Computed values

- orthorhombic Sc2Fe3Ga4 intermetallic (space group Fmmm): r2SCAN cell volume per atom 15.3 A^3/atom
- cubic calcium praseodymium telluride (CaPr3Te4) (space group Pm-3m): r²SCAN+rVV10 cell volume per atom 32.4 A^3/atom
- tetragonal Mn2NbNi4Sb4Ti (space group I-4): r2SCAN cell volume per atom 17.5 A^3/atom
- cubic AsCsRbTe3Tl (space group P2_13): r²SCAN+rVV10 cell volume per atom 40.9 A^3/atom
- monoclinic Ti3W intermetallic (space group P2_1/m): r2SCAN cell volume per atom 16.8 A^3/atom
- monoclinic HfSSe2 (space group P2_1/m): r²SCAN+rVV10 cell volume per atom 22.3 A^3/atom
- Ga2SiTe (space group I-42d): r²SCAN+rVV10 cell volume per atom 25.5 A^3/atom
- triclinic Al10Cs2Ge9HfO40Tl8 (space group P1): HSE06 cell volume per atom 19.2 A^3/atom